Simulation summary

When gaseous MoO2I2 (name: diiododioxomolybdenum) is calculated with binary-encounter-Bethe (BEB) theory on Hartree-Fock orbitals with an ωB97M-V threshold (remark: not checked against measurements; Hartree-Fock's electronic state may differ from DFT's), the peak electron-impact total ionization cross section (TICS) is 15.1 Å² and the electron ionization (EI) cross-section peak energy is 69 eV.
When gaseous [ZnBr2]2 (name: zinc dibromide dimer) is calculated with binary-encounter-Bethe (BEB) theory on Hartree-Fock orbitals with an ωB97M-V threshold (remark: not checked against measurements), the peak electron-impact total ionization cross section (TICS) is 19.4 Å² and the electron ionization (EI) cross-section peak energy is 68 eV.
We ran binary-encounter-Bethe (BEB) theory on Hartree-Fock orbitals with an ωB97M-V threshold on gaseous AlHCl (name: chlorohydridoaluminium) (remark: not checked against measurements) and found that its peak electron-impact total ionization cross section (TICS) is 7.03 Å² and its electron ionization (EI) cross-section peak energy is 58 eV.
We ran binary-encounter-Bethe (BEB) theory on Hartree-Fock orbitals with an ωB97M-V threshold on gaseous Ti(NMe2)2(OH)2 (name: bis(dimethylamido)dihydroxotitanium) (remark: not checked against measurements; Hartree-Fock's electronic state may differ from DFT's) and found that its peak electron-impact total ionization cross section (TICS) is 22.1 Å² and its electron ionization (EI) cross-section peak energy is 82 eV.
When gaseous WClBr3 (name: tribromochlorotungsten) is calculated with binary-encounter-Bethe (BEB) theory on Hartree-Fock orbitals with an ωB97M-V threshold (remark: not checked against measurements; Hartree-Fock's electronic state may differ from DFT's), the peak electron-impact total ionization cross section (TICS) is 18.5 Å² and the electron ionization (EI) cross-section peak energy is 66 eV.
When gaseous TiCl3(OtBu) (name: (tert-butoxo)trichlorotitanium) is calculated with binary-encounter-Bethe (BEB) theory on Hartree-Fock orbitals with an ωB97M-V threshold (remark: not checked against measurements; Hartree-Fock's electronic state may differ from DFT's), the peak electron-impact total ionization cross section (TICS) is 23.3 Å² and the electron ionization (EI) cross-section peak energy is 77 eV.
When gaseous Cu(CNMe) (name: (methyl isocyanide)copper) is calculated with binary-encounter-Bethe (BEB) theory on Hartree-Fock orbitals with an ωB97M-V threshold (remark: not checked against measurements; Hartree-Fock's electronic state may differ from DFT's), the peak electron-impact total ionization cross section (TICS) is 9.52 Å² and the electron ionization (EI) cross-section peak energy is 78 eV.
When gaseous SbH3 (name: antimony trihydride) is calculated with binary-encounter-Bethe (BEB) theory on Hartree-Fock orbitals with an ωB97M-V threshold (remark: not checked against measurements), the peak electron-impact total ionization cross section (TICS) is 6.08 Å² and the electron ionization (EI) cross-section peak energy is 54 eV.